Simulation summary

3C-silicon carbide, Sc atom occupying a Si lattice site (Sc_{Si}), -1 charge state, 1 × 10²⁰ defects per cm³, excluding phonon scattering by free carriers by r2SCAN + T-matrix and Boltzmann transport (remark: this method missed its lab check on dopants that give free carriers) -> average inverse relaxation time for phonon-defect scattering at 2 THz (mass term only) 0.025 ns⁻¹, average inverse relaxation time for phonon-defect scattering at 3 THz (mass term only) 0.14 ns⁻¹, average inverse relaxation time for phonon-defect scattering at 4 THz (mass term only) 0.56 ns⁻¹, average inverse relaxation time for phonon-defect scattering at 6 THz (mass term only) 5.3 ns⁻¹, average inverse relaxation time for phonon-defect scattering at 8 THz (mass term only) 38 ns⁻¹, average inverse relaxation time for phonon-defect scattering at 12 THz (mass term only) 29 ns⁻¹